Simulation summary

[RS-DDH] CsRbBi2S4 (C2), +1.2% shear strain between [100] and [010]: calculated band gap = 3.2 eV
[TASK] CaPdAgGa (R3m, No. 160): calculated band gap = 0.0 eV